| Compound | System | Theory | Remark | Highest filled level relative to the vacuum (on the atom's side) [eV] | Lowest empty level relative to the vacuum (on the atom's side) [eV] |
|---|---|---|---|---|---|
| individual Zr atom on a substrate-free, vacancy-free h-BN single layer | adsorption site, 72-atom periodic sheet | HSE06+rVV10 on r2SCAN+rVV10 geometries | - | -3.44 | -2.01 |
| Cr (single atom) / free-standing pristine 1L GaSe | adsorption site, 64-atom periodic sheet | HSE06+rVV10 on r2SCAN+rVV10 geometries | - | -5.40 | -3.51 |
| Ga single atom + 2 V_S (adjacent, both top layer) in free-standing 1H-MoS2 monolayer | deposited from above, final relaxed position, 79 atoms in the periodic sheet | HSE06+rVV10 on r2SCAN+rVV10 geometries | - | -5.72 | -4.74 |
| In (single atom) / free-standing pristine 1L 1H-MoSe2 | adsorption site, 81-atom periodic sheet | r2SCAN+rVV10 | the spin state depends on the k-mesh | -3.78 | -3.66 |